First-principles data

We ran r2SCAN meta-GGA on cubic CsPbBr3 (space group Pm-3m) and found that its cell parameter a is 5.944 Å, its crystal density is 4.585 g cm⁻³, its average nearest-neighbor distance is 3.218 Å and its average bond length from Br to its 2 closest atoms is 2.972 Å. In the lab, CsPbBr3 (Pm-3m) shows a = 5.874 Å (cubic perovskite). In the lab, CsPbBr3 (orthorhombic, Pnma) shows a density of 4.87 g/cm³ (300 K). We ran DFT (PBE) on Sn substituting for Al in InAlSb2 (space group P3m1) (under -1.2% of biaxial strain in the (0001) plane, 1 in 9) and found that its cell parameter a is 4.477 Å, its unit cell dimension c is 7.572 Å, its average distance from the dopant site to its 4 nearest neighbors is 2.903 Å and its relative variation of the volume per atom is 0.926 %.